Within vdW-DF-cx, HfNb3O8 (space group Pmm2) (remark: doubtful: it includes the strain energy of another functional's geometry) is found to have an E_form of -2.85 eV/atom.
Within GGA-PBE, TaNb2P3 (space group Cm, No. 8) (remark: doubtful: it includes the strain energy of another functional's geometry) is found to have an E_form of -1.01 eV/atom.
IrMn3N (space group Pm-3m, No. 221) was studied in GGA-PBE (remark: doubtful), where its E_form equals -0.23 eV/atom.
Ge7Si9 (space group P3m1) was studied in PET-MAD-S 1.6 (machine-learned potential), where its E_form equals 0.02 eV/atom.
Within MACE-MPA-0 (machine-learned potential), CaSrHf2O6 (space group P4/mmm) is found to have an E_form of -3.46 eV/atom.
Cd3MnAs2I2 (space group P3m1) (spins ferromagnetic) was studied in GGA-PBEsol, where its E_form equals -0.13 eV/atom.
Within MACE-MPA-0 (machine-learned potential), TiGe2TaO6 (space group P4/mmm) is found to have an E_form of -2.12 eV/atom.
LaTiGe3 (space group P6_3/mmc, No. 194) was studied in GGA-PBE, where its E_form equals -0.72 eV/atom.
Within PET-OMat-S (machine-learned potential), SrSn2Si2 (space group P-3m1) is found to have an E_form of -0.13 eV/atom.
Within LAK, RuPbGeTaO6 (space group F-43m, No. 216) (remark: doubtful: it includes the strain energy of another functional's geometry) is found to have an E_form of -1.74 eV/atom.
Within GGA-PBE, Hf2W3N5 (space group R-3m) (remark: doubtful: it includes the strain energy of another functional's geometry) is found to have an E_form of -0.69 eV/atom.
LaBiAl2O6 (space group I-42m, No. 121) was studied in r²SCAN, where its E_form equals -2.99 eV/atom.